First-principles data

Calculations on a Mg atom occupying an Ag lattice site in tetragonal Au<sub>4</sub>Ag (No. 139) (1-in-5 replacement) with r²SCAN (remark: doubtful) yield a substitution energy of -1.20 eV. Calculations on an Ag atom occupying a Ca lattice site in monoclinic CaScAuSe<sub>3</sub> (No. 11) (1-in-4 replacement) with vdW-DF-cx (remark: doubtful: it includes the strain energy of another functional's geometry) yield a substitution energy of 4.48 eV. With r²SCAN, we obtain for an Al atom occupying a Cd lattice site in tetragonal MgCdHg<sub>2</sub>Te<sub>4</sub> (No. 111) (1-in-4 replacement) (remark: doubtful) a substitution energy of 0.79 eV. With OFR2, we obtain for an I atom occupying a Te lattice site (6-fold site) in monoclinic Sb<sub>8</sub>Te<sub>3</sub> (No. 12) (1-in-9 replacement) (remark: doubtful: it includes the strain energy of another functional's geometry) a substitution energy of 0.15 eV. Calculations on a Si atom occupying a P lattice site (site 5 of 5) in trigonal Al<sub>6</sub>P<sub>5</sub>Sb (No. 156) (1-in-15 replacement) with r²SCAN yield a substitution energy of 2.02 eV. Calculations on a Pt atom occupying a Ni lattice site in tetragonal BaNiSnGe<sub>2</sub> (No. 107) (1-in-5 replacement) with HSE06 yield a substitution energy of -1.31 eV. Calculations on a vanadium atom occupying a Nb lattice site in trigonal Zr<sub>3</sub>Ti<sub>2</sub>NbN<sub>6</sub> (No. 156) (1-in-4 replacement) with GGA-PBEsol (remark: doubtful: the cells may differ in a second way, such as a distortion that only some of them made, so their differences needn't come from the stated change) yield a substitution energy of 0.38 eV. Calculations on Al substituting for Sn (site 3 of 6) in Sn6GeSi5 (Pm) (1 in 12) with HSE06 (remark: doubtful: it includes the strain energy of another functional's geometry) yield a substitution energy of 0.25 eV. Calculations on a Sn atom occupying a Sb lattice site in hexagonal Hf<sub>4</sub>SbAs<sub>2</sub>P (No. 187) (1-in-4 replacement) with GGA-PBEsol yield a substitution energy of 0.66 eV. Calculations on Cl substituting for C in Hf4TiC2N3 (Immm) (1 in 6) with r2SCAN+SOC (remark: doubtful: it includes the strain energy of another functional's geometry) yield a substitution energy of 2.86 eV. With GGA-PBEsol, we obtain for a Hf atom occupying a Zr lattice site in tetragonal ZrTa<sub>2</sub>Si<sub>2</sub> (No. 127) (1-in-6 replacement) a substitution energy of -0.03 eV. With GGA-PBEsol, we obtain for an Y atom occupying a Ta lattice site in orthorhombic tantala (Ta<sub>2</sub>O<sub>5</sub>) (No. 65) (1-in-8 replacement) (remark: doubtful) a substitution energy of 3.12 eV. Calculations on a Ga atom occupying a Ge lattice site (5-fold site) in monoclinic La<sub>3</sub>Pd<sub>4</sub>Ge<sub>4</sub> (No. 12) (1-in-12 replacement) with PET-MAD-S 1.6 (machine-learned potential) yield a substitution energy of 0.12 eV. With r2SCAN+SOC, we obtain for a Nb atom occupying a La lattice site in T′-lanthanum cuprate (1-in-10 replacement) (remark: doubtful: it includes the strain energy of another functional's geometry) a substitution energy of 0.66 eV. Calculations on a Pb atom occupying an Al lattice site in hexagonal Zr<sub>5</sub>AlSn<sub>3</sub> (No. 193) (1-in-4 replacement) with GGA-PBEsol yield a substitution energy of 0.76 eV. Calculations on Ga substituting for Zn in ScAuZnIn (F-43m) (1 in 8) with GGA-PBEsol yield a substitution energy of 0.14 eV. With PET-OMat-S (machine-learned potential), we obtain for a Pb atom occupying a Cu lattice site (site 1 of 2) in monoclinic Cu<sub>4</sub>Ga<sub>3</sub>AlO<sub>8</sub> (No. 10) (1-in-8 replacement) a substitution energy of 1.31 eV. Calculations on Sn substituting for Ga (10-fold site) in Sc3Cu2Ga3 (Cmcm) (1 in 18) with r2SCAN+SOC (remark: doubtful: it includes the strain energy of another functional's geometry) yield a substitution energy of 0.28 eV. Calculations on a Pd atom occupying a Cu lattice site (next to 6 Hf and 3 Zn) in trigonal HfCuZn (No. 157) (1-in-9 replacement) with GGA-PBEsol yield a substitution energy of -0.90 eV. Calculations on an Ag atom occupying a Pd lattice site in trigonal ScPdP (No. 157) (1-in-9 replacement) with r²SCAN yield a substitution energy of 1.52 eV. Calculations on a Te atom occupying a Bi lattice site in rhombohedral Rb<sub>2</sub>KAu<sub>3</sub>Bi<sub>2</sub> (No. 166) (1-in-8 replacement) with AM05 (remark: doubtful: it includes the strain energy of another functional's geometry) yield a substitution energy of -0.55 eV. Calculations on a Sb atom occupying a Ge lattice site in hexagonal Mg<sub>4</sub>Ir<sub>2</sub>GeSi (No. 187) (1-in-4 replacement) with MS-B86bl (remark: doubtful: it includes the strain energy of another functional's geometry) yield a substitution energy of 0.49 eV. Calculations on Sc substituting for W in WMo3Se8 (P-6m2) (1 in 4) with PET-OMat-S+D3(BJ) (machine-learned potential) yield a substitution energy of -0.91 eV. Calculations on a Mg atom occupying a Hf lattice site in tetragonal HfNi<sub>2</sub>Si<sub>2</sub> (No. 139) (1-in-5 replacement) with GGA-PBEsol yield a substitution energy of 2.15 eV.